Calculated properties

rock salt ZnO with Sr on 4.17% of the cation sites, stress-free, one quasi-random Zn46Sr2O48 cell; r²SCAN+rVV10 (remark: this method missed its lab check); energy relative to the wurtzite phase 159.9 meV per formula unit
zinc blende AlN with Yb on 16.7% of the cation sites, stress-free, one quasi-random Al40Yb8N48 cell; HSE06 on r²SCAN+rVV10 geometries (remark: not checked against measurements); energy relative to the wurtzite phase 84.1 meV per formula unit
h-BN-like Al₀.₇₅Sc₀.₂₅N with 12.5% Ge and 4.17% compensating vacancies on the cation sublattice, constrained to be planar, stress-free, one quasi-random Al28Sc12Ge6N48 cell; r²SCAN+rVV10 (remark: not checked against measurements); energy relative to the wurtzite phase 153.2 meV per formula unit
layered hexagonal (held flat) AlN with B on 20.8% of the cation sites, stress-free, one quasi-random Al38B10N48 cell; LDA (remark: not checked against measurements); energy relative to the wurtzite phase 310.8 meV per formula unit
GaN with 20.8% cation-site B doping in the layered-hexagonal (h-BN-type) phase, layers held planar, stress-free, one quasi-random Ga38B10N48 cell; HSE06 on r²SCAN+rVV10 geometries (remark: not checked against measurements); energy relative to the wurtzite phase 392.2 meV per formula unit
layered hexagonal (held flat) Al0.75Sc0.25N with Ca on 18.8% of the cation sites and compensating vacancies on 6.25% of the N sites, stress-free, one quasi-random Al27Sc12Ca9N45 cell; r²SCAN (remark: not checked against measurements); energy relative to the wurtzite phase 28.8 meV per formula unit
Er-doped zinc-blende AlN (41.7% of cations replaced), stress-free, one quasi-random Al28Er20N48 cell; LDA (remark: not checked against measurements); energy relative to the wurtzite phase 100.4 meV per formula unit
Nd-doped zinc-blende AlN (16.7% of cations replaced), stress-free, one quasi-random Al40Nd8N48 cell; r²SCAN (remark: not checked against measurements); energy relative to the wurtzite phase 64.9 meV per formula unit
Ca-Hf co-doped h-BN-like AlN (16.7% Ca, 16.7% Hf of cation sites), constrained to be planar, stress-free, one quasi-random Al32Ca8Hf8N48 cell; HSE06 on r²SCAN+rVV10 geometries (remark: not checked against measurements); energy relative to the wurtzite phase 158.0 meV per formula unit
AlN with 16.7% cation-site Y doping in the layered-hexagonal (h-BN-type) phase, layers held planar, stress-free, one quasi-random Al40Y8N48 cell; r²SCAN (remark: not checked against measurements); energy relative to the wurtzite phase 245.8 meV per formula unit
zinc blende GaN with Sc on 50% of the cation sites, stress-free, one quasi-random Ga24Sc24N48 cell; r²SCAN+rVV10 (remark: not checked against measurements); energy relative to the wurtzite phase 105.8 meV per formula unit
rocksalt Al₀.₈₃Sc₀.₁₇N with O on 6.25% of the anion sites and compensating vacancies on 2.08% of the cation sites, stress-free, one quasi-random Al39Sc8N45O3 cell; r²SCAN+rVV10 (remark: this method missed its lab check); energy relative to the wurtzite phase 186.5 meV per formula unit
Zn-doped zincblende Al₀.₆₇Sc₀.₃₃N (6.25% cation substitution) with charge-compensating vacancies on 2.08% of the N sites, stress-free, one quasi-random Al29Sc16Zn3N47 cell; r²SCAN+rVV10 (remark: not checked against measurements); energy relative to the wurtzite phase 112.7 meV per formula unit
Zn-Ta co-doped h-BN-like AlN (33.3% Zn, 16.7% Ta of cation sites), constrained to be planar, stress-free, one quasi-random Al24Zn16Ta8N48 cell; LDA (remark: not checked against measurements); energy relative to the wurtzite phase 101.9 meV per formula unit
Ga₀.₇₅Sc₀.₂₅N with 4.17% cation-site Y doping in the layered-hexagonal (h-BN-type) phase, layers held planar, stress-free, one quasi-random Ga34Sc12Y2N48 cell; HSE06 on r²SCAN+rVV10 geometries (remark: not checked against measurements); energy relative to the wurtzite phase 250.9 meV per formula unit
GaN with 16.7% cation-site B doping in the layered-hexagonal (h-BN-type) phase, layers held planar, stress-free, one quasi-random Ga40B8N48 cell; r²SCAN+rVV10 (remark: not checked against measurements); energy relative to the wurtzite phase 397.3 meV per formula unit
cubic rocksalt (B1) GaN with zinc and silicon substituting 4.17% and 4.17% of the cations, respectively, stress-free, one quasi-random Ga44Zn2Si2N48 cell; r²SCAN (remark: the same calculation in r2SCAN+rVV10 missed its lab check); energy relative to the wurtzite phase 936.3 meV per formula unit
NaCl-type Al₀.₇₅Sc₀.₂₅N with zinc substituting for 8.33% of the cations and oxygen for 8.33% of the anions, stress-free, one quasi-random Al32Sc12Zn4N44O4 cell; r²SCAN (remark: the same calculation in r2SCAN+rVV10 missed its lab check); energy relative to the wurtzite phase 224.1 meV per formula unit
Mg-doped zinc-blende ZnO (50% of cations replaced), stress-free, one quasi-random Zn24Mg24O48 cell; r²SCAN (remark: not checked against measurements); energy relative to the wurtzite phase 30.2 meV per formula unit
cubic rocksalt (B1) AlN with calcium and titanium substituting 25% and 25% of the cations, respectively, stress-free, one quasi-random Al24Ca12Ti12N48 cell; r²SCAN (remark: the same calculation in r2SCAN+rVV10 missed its lab check); energy relative to the wurtzite phase 201.3 meV per formula unit
zinc blende AlN with In on 25% of the cation sites, stress-free, one quasi-random Al36In12N48 cell; r²SCAN (remark: not checked against measurements); energy relative to the wurtzite phase -17.9 meV per formula unit
zinc blende AlN with Mg on 4.17% of the cation sites and Zr on 4.17% of the cation sites, stress-free, one quasi-random Al44Mg2Zr2N48 cell; PBEsol (remark: not checked against measurements); energy relative to the wurtzite phase 61.9 meV per formula unit
Ca-Hf co-doped h-BN-like GaN (12.5% Ca, 12.5% Hf of cation sites), constrained to be planar, stress-free, one quasi-random Ga36Ca6Hf6N48 cell; PBEsol (remark: not checked against measurements); energy relative to the wurtzite phase 257.6 meV per formula unit
cubic rocksalt (B1) AlN with zinc and titanium substituting 25% and 25% of the cations, respectively, stress-free, one quasi-random Al24Zn12Ti12N48 cell; r²SCAN (remark: the same calculation in r2SCAN+rVV10 missed its lab check); energy relative to the wurtzite phase 260.6 meV per formula unit